Computed values

| Crystal | Symmetry | System | Functional | Remark | Result |
|---|---|---|---|---|---|
| bare AlN(10-10) | - | W atom (in C10H24N3W; bonded to 3 N, and to 3 N and Al of the surface) of reacted W(NtBu)2(NMe2)2 (split into C10H24N3W (on Al and N) and C2H6N (on Al)), coverage 0.59 per nm² | r²SCAN ΔSCF on r²SCAN+rVV10 geometries | not checked against measurements; other products may be lower; less sure for a transition metal in a compound | initial-state part of the W 4f7/2 shift (relative to W bonded to 4 N in gaseous W(NtBu)2(NMe2)2) 2.10 eV |
| SiH<sub>3</sub>SiHSiH<sub>3</sub>(ads) on NbSi<sub>2</sub>(10-12) with Si termination and a precoverage of 13.7 Si/nm² | - | 1.53 nm² surface supercell | rev-vdW-DF2 | the layer has a lower arrangement that the search missed | shortest bond from adsorbate Si to surface Si 2.36 Å; longest Si-H bond length within the adsorbate 1.50 Å; Si-Si bond length within the adsorbate 2.35 Å |
| cubic BN (F-43m) containing 5.3×10²¹ cm⁻³ substitutional Cd on B sites (6.25% site fraction) | - | periodically repeated neutral dopants, lattice constants fixed at the undoped r2SCAN values, no SOC | HSE06 on r²SCAN geometries | not checked against measurements; its carriers are neither clearly free nor bound | shift of the conduction band edge on doping (aligned at the host's cores) 0.321 eV; spectral weight kept by the conduction band edge 86 %; share of the conduction band edge on Cd 13 %; spin splitting of the conduction band edge (minority minus majority) 0.027 eV |
| cassiterite (tin dioxide) | - | Fe<sub>Sn</sub> defect, N↑ − N↓ equivalent to 3 μB at q = +1 and 4 μB at q = 0 | DD-r²SCAN | - | mass-weighted displacement ΔQ between the charge states (+1/0) 1.39 amu^½ Å; largest displacement of an atom between the charge states (+1/0) 0.13 Å |
| the second transition state in the aqueous cleavage of the Si-Si bond of SiH2(SiH3)-SiH3 (a cluster model of silicon) by HF2⁻ | - | 4 further explicit waters, etchant at 1 mol/L, associative path; at this point: Si-Si breaks and 2 H transfers | B3LYP-D4/C-PCM | - | Si-Si distance (bond to the leaving group) 3.403 Å; magnitude of the imaginary frequency 819 cm-1 |
| bare GaN(10-10) | - | ordered monolayer of the alcohol C18H38O (R-OH → RO* + H*, R = octadecyl, H* on a surface anion), 2.43 molecules per nm², 2 per cell | rev-vdW-DF2 | not checked against measurements | reaction energy per molecule (from the uncoated surface and the gas, negative if favourable) -3.75 eV; reaction energy per area (from the uncoated surface and the gas, negative if favourable) -9.1 eV/nm² |
| reactant complex of the gas-phase protolysis MoH2(EtCp)2 + CH3OH → MoH2(CH3O)(EtCp) + EtCpH | - | singlet; EtCpH: 1-ethylcyclopentadiene | PBE0-D3(BJ)//ωB97X-D3(BJ) | not checked against measurements | enthalpy at 298 K relative to the separated reactants -30.5 kJ/mol |
| aqueous cleavage of the Si-O bond of SiF-O at a corner of the cube Si8O12, whose other corners bear H (a cluster model of SiO2) by HF | - | with 3 extra explicit water molecules and 1 M etchant, via an associative route | r²SCAN-D4/SMD//B3LYP-D4 | this method missed its lab check | Gibbs energy of the product complex relative to the separated reactants (25 °C) 22.4 kJ/mol |
| Nb<sub>2</sub>O<sub>5</sub> with an amorphous structure | - | one N2 molecule, at one cell's bottleneck, in a ring of 7 Nb and 7 O atoms, centred 2 Å from the nearest atom of the undisturbed glass, closest contact N to O 2.38 Å | r²SCAN on r²SCAN+rVV10 geometries | not checked against measurements; a learned potential made the glass; bonds of the glass change; a lower path may be missing; the energy may include a settling of the glass | barrier to diffusion (highest point of the easiest path through the glass, relative to the lowest site) 2.77 eV |
| single Co adatom on the Cu(111) surface whose outermost layer is one-quarter Zn | - | - | r²SCAN+rVV10 | this method missed its lab check on metal adatoms; the added element's arrangement is assumed | adsorption energy from the free atom (negative if bound) -3.100 eV |
| indium gallium oxide (amorphous, 3 In per 1 Ga) | - | O atom (bonded to 3 In; 3.45 Å from the defect) at interstitial H (charge -1; as a hydroxyl; nearest metals Ga at 2.3 Å, Ga at 2.4 Å, In at 2.8 Å, In at 3.0 Å and In at 3.1 Å) | LAK on r²SCAN geometries | such values missed their lab check; a learned potential made the glass; it may ionize in a larger cell; metals trap two of the electrons, and in HSE06 such forms are almost never as stable as charge +1 | quadrupole coupling C_Q of ¹⁷O 4.61 MHz |
| bare tetragonal SrTiO3(001), TiO2-ended | - | ordered monolayer of the thiol C12H26S (R-SH → RS* + H*, R = dodecyl, H* on a surface anion), coverage 4.95 molecules nm⁻², 3 per surface cell | rev-vdW-DF2 | this kind of calculation missed its lab check; such tilts were far too large; protons moved, so the layer isn't quite the equation's product | mean tilt of the tails from the surface normal 31.7 degrees |
| germanium-I | - | Fe<sub>i</sub> defect, at the measured lattice, charge +1, spin 3/2, about C3v symmetry, nucleus: Ge with 4 Ge at 2.44 to 2.45 Å, 4.75 Å from the atom with the most spin, mean of 3 alike | r²SCAN on HSE06 geometries | - | net spin on the atom (in its Voronoi cell) 0.007 electrons |
| N_O in amorphous In-Ga oxide (In:Ga = 1:5) | - | per-site values, averaged | HISS | a learned potential made the glass; not checked against measurements, and a related check on crystals missed | transition level below conduction band (+1/-1) 1.65 eV; transition level above valence band (+1/-1) 2.51 eV |
| polar Pca2_1 ZrO<sub>2</sub>(001) slab between the Ti faces of two TiN(111) electrodes shorted together | - | 8 cation planes thick, rock-salt TiN strained to fit the film, abrupt single-domain model, polarization counted from cubic fluorite, with 1/2 O added and 1/2 H added for each outermost cation at its top interface, polarized away from the top interface | r²SCAN+rVV10 | not checked against measurements; a band edge is near the Fermi level in r2SCAN+rVV10, so carriers may spill into the film | out-of-plane polarization in the film's middle as a share of the bulk's 87 % |
| m-hafnium oxide | - | V<sub>O</sub>–V<sub>Hf</sub>, O site with 3 Hf ligands, mean bond length 2.08 Å, net spin moment 0 μB when the charge is -2 and 1 μB when it is -3, metastable geometry at charge -3 | r2SCAN meta-GGA | from an extrapolated curve; such barriers missed their lab check, and real ones can be far lower | Marcus capture barrier (electron capture at charge -2) 0.23 eV |
| hexagonal lanthanum oxide | P-3m1, no. 164 | O<sub>i</sub>–Hf<sub>La</sub>, charge 0, spin 1/2, about Cs symmetry, nucleus: Hf with 5 O at 2.00 to 2.11 Å, part of the defect, 3.32 Å from the atom with the most spin | DD-PBE0 on HSE06 geometries | this charge is never the stable one | net spin on the atom (in its Voronoi cell) 0.000 electrons |
| amorphous mixed oxide of indium, gallium and zinc in the atomic proportions 3:1:2 | - | O atom (bonded to 3 In and 1 Ga; 3.10 Å from the defect) at an O vacancy with one H 2.8 Å away (charge -1; as H on metal; the missing O was bonded to 1 In, 1 Ga and 2 Zn; the metals nearest to the vacant site are Ga at 1.5 Å, In at 1.8 Å, Zn at 2.7 Å, Zn at 2.9 Å and Zn at 3.0 Å) | r2SCAN meta-GGA | not checked against measurements; a learned potential made the glass; it may ionize in a larger cell; metals trap two of the electrons, and in HSE06 such forms are almost never as stable as charge +1; without the cell's charged background, about 0.2 eV higher per unit of positive charge; with the core hole its sign may differ | initial-state O 1s binding-energy shift (relative to its element's mean in the defect-free film) 0.47 eV; initial-state O 1s binding-energy shift (relative to the same atom without the defect) 0.09 eV |
| F-terminated Si(100)-(2×1) (one F per dimer atom) | - | etch step (*Si)2SiF2 + Cl2(g) → (*Si)SiClF2 + *SiCl (Cl2 breaking the Si-Si back bond; once the site has reacted with 1 F2), 1.18 nm² supercell | HSE06-D3(BJ)//r²SCAN+rVV10 | r2SCAN+rVV10 missed its lab check on barriers; a lower path may exist; for an etchant aimed at that atom, though a free one may go elsewhere | activation barrier (from the adsorbed state) 0.87 eV; transition-state energy (relative to the separated reactants) 0.65 eV; overall barrier (largest rise from any state to a later one) 0.87 eV |
| aluminum antimonide | F-43m, no. 216 | primary knock-on antimony atom, single 14.3 eV recoil along [1 0.08 0.09] in a 144-atom cell at 0 K, 4-fold Al coordination, launched 55° from the vector to a bonded neighbour, initial line of flight passing 1.6 Å from the Al atom 4.9 Å ahead | HSE06 on r²SCAN geometries | not checked against measurements | potential energy over the perfect crystal's (at the trajectory's highest frame) 12.03 eV |
| substrate-free Hf<sub>0.5</sub>Zr<sub>0.5</sub>O<sub>2</sub> film 6 cation layers thick, cut parallel to the (-111) plane of the monoclinic P21/c crystal | - | plane-by-plane Hf–Zr alternation, no passivation, Be_Hf ×1 and V_O ×1 per 44 Å², dopants in the second cation plane | r²SCAN on r²SCAN+rVV10 geometries | not checked against measurements; includes a move of the O vacancy to the surface | solution energy (taking up wurtzite BeO and giving off monoclinic HfO2) 2.530 eV per Be; change on doping in the vacuum-level step (face near the dopants minus far face) -0.27 eV |
| encounter complex of TiF<sub>4</sub> and SiHCl preceding the gas-phase insertion that yields Ti(SiHClF)F<sub>3</sub> | - | singlet state | ωB97X-D3(BJ) | - | entropy at 298 K and 1 bar relative to the separated reactants -148.0 J/(mol K); Ti-Cl distance (additional bond between the two reactants) 2.36 Å; Ti-Cl Mayer bond order (additional bond between the two reactants) 0.70; total Hirshfeld charge on the first reactant's atoms -0.05 e |
| gaseous Ga2(C5H10N)2(Me)4 in the saturated vapor over solid Ga2(C5H10N)2(Me)4 (C5H10N has SMILES [NH-]C1CCCC1) | - | molecular crystal, space group P21, hypothetical packing copied from the Al analogue | r²SCAN+rVV10//rev-vdW-DF2 | the same calculation in rev-vdW-DF2 missed its lab check on differences between like compounds; melting and decomposition are ignored | mole fraction (at the temperature where the vapor pressure is 1 Torr) 1 |
| amorphous mixed oxide of indium, gallium and zinc in the atomic proportions 1:3:6 | - | O atom (bonded to 3 Ga at 1.86 to 2.00 Å), sample 5, generated by quenching, no defect introduced | r2SCAN meta-GGA | such values missed their lab check; a learned potential made the glass | quadrupole coupling C_Q of ¹⁷O 3.71 MHz; field-gradient asymmetry η 0.83 |
| aluminum | Fm-3m, no. 225 | F-N complex (off-center substitutional F at the Al site, interstitial N), supercell of 108 sites, pair distance 2.69 Å, 1 shared host neighbour, F with 3 and N with 4 neighbouring Al | PBEsol on rescaled r²SCAN geometries | not checked against measurements; may include binding to the vacancy beside F; the interaction reaches far, so further shells and periodic images may matter | binding energy (positive if they attract) 0.296 eV |
| In on Hf's site near the interface of amorphous HfO2 on amorphous InGaZnO4 | - | 2.1 Å into the amorphous HfO2 from interface 1, at a site bonded to 7 O | TASK | one site in one model; a metastable level in HSE06; the same calculation in HSE06 missed its lab check | transition level above valence band of amorphous InGaZnO4 (0/-1) 0.49 eV |
| In–O bond rupture upon HF<sub>2</sub>⁻ attack on the In-silicate model compound In(OH)<sub>2</sub>(H<sub>2</sub>O)-OSi(OH)<sub>3</sub> in aqueous media | - | 1 M etchant, 3 more waters treated explicitly, bond from the metal to the incoming group forms first | LC-ωPBE-D3(BJ)/SMD//B3LYP-D4 | this method missed its lab check; the metal has fewer neighbors than in many solids, so may react far more easily than its film; the metal may hold too few waters; ωB97M-V's barriers on metals are below measured ones; forms with a further bridge, which can be much lower, were left out | Gibbs energy barrier at 25 °C (largest rise from the reactants or any minimum reached first) 34.9 kJ/mol; log10 of the Eyring rate per bond in s⁻¹ (25 °C, 1 mol/L of etchant) 6.7 |
| amorphous Ga-Zn oxide (Ga:Zn = 2:1) | - | Ga atom (bonded to 4 O at 1.82 to 1.88 Å), defect-free, quenched sample 4 | HSE06 on r²SCAN geometries | such values missed their lab check; a learned potential made the glass; the sign means little, as η is near 1 | quadrupole coupling C_Q of ⁷¹Ga 14.1 MHz |
| θ-alumina | - | palladium diffusing interstitially, path: the lowest for long-range travel along one line, charge +2 | r2SCAN meta-GGA | a rival form or path lies close; a doubtful electronic state; it may have changed its form; not checked against measurements | migration barrier at -2% biaxial strain in the (001) plane 1.641 eV |
| decomposition of adsorbed NiCl<sub>2</sub> to adsorbed NiCl and adsorbed Cl on silicon-terminated NiSi<sub>2</sub>(111) with 15.6 preadsorbed silicon atoms per square nanometer | - | 1.15 nm² surface supercell | rev-vdW-DF2 | this method missed its lab check on clean surfaces' barriers | energy of the transition state relative to the gas-phase reactant -3.14 eV; energy of the transition state less that on the clean surface, both relative to the gas -0.01 eV |
| TiB2 | P6/mmm | interstitial In | r2SCAN meta-GGA | not checked against measurements; may not be converged with the cell's size; it pushes an atom of B off its site | solution energy (against bulk In) 13.73 eV |
| In_Si point defect close to the interface of amorphous SiO<sub>2</sub> on amorphous InGaZnO<sub>4</sub> | - | 4-coordinated site (all O) in amorphous SiO<sub>2</sub>, 1.4 Å away from interface 1 | r2SCAN meta-GGA | one site in one model; shallow levels aren't counted | stable charge across the gap of amorphous InGaZnO4 -1 e |